Simulation summary

compound; symmetry; system; functional; remark; result
Cs3BiTe3; P213; (210) surface; r²SCAN+rVV10; perhaps lowered by a distortion; surface energy σ 0.25 J/m2
ordered Cd0.2Zn0.8Te; P2_1; -; a photovoltaic cell's simulation (drift-diffusion, with HSE06's gap and AMSET on r²SCAN's bands); -; "power conversion efficiency under lamp illumination 28.1 %; fill factor under lamp illumination 78 %; short-circuit photocurrent normalised to incident optical power from the lamp 396 mA/W; open-circuit voltage under lamp illumination 0.91 V"
NaSb2Si2O6N; R32; -; diffusion Monte Carlo on cohesion (with LDA's fixed nodes); -; E_coh (DMC) 5.05 eV atom⁻¹
Mg3Mo2O6; C2/m; -; r²SCAN+U; -; bulk modulus 148 GPa